Computed values

K3Nb2BiO9 (P-3m1), nitrogen-on-oxygen substitution (next to 2 Nb), 1 in 18 by DFT-r2SCAN → net spin moment of the cell 1 μB, largest spin moment on one atom 0.581 μB